First-principles data

TiN(111) ending in a complete oxygen layer at the would-be nitrogen sites, with every third O atom bonded to H, reaction O-H* + MoCl5 → O-MoCl4* + HCl, 0.93 nm² cell / RPBE//r2SCAN+rVV10 (remark: not checked against measurements) / ΔE, separated reactants → adsorbed products 0.33 eV / overall reaction energy, separated reactants to separated products 0.05 eV / desorption energy of the gaseous by-product -0.29 eV
amorphous In-Ga-Zn oxide (In:Ga:Zn = 1:1:2), O atom (bonded to 2 Ga and 2 Zn at 1.81 to 2.44 Å), defect-free, quenched sample 2 / r2SCAN with semicore states (remark: such values missed their lab check; a learned potential made the glass) / oxygen-17 quadrupolar coupling C_Q -2.87 MHz